DFT results

formula; symmetry; functional; DOS within ~0.4 eV of EF [states/eV per atom]
Sc6ZnAl5; Cmmm; BEEF-vdW; 0.526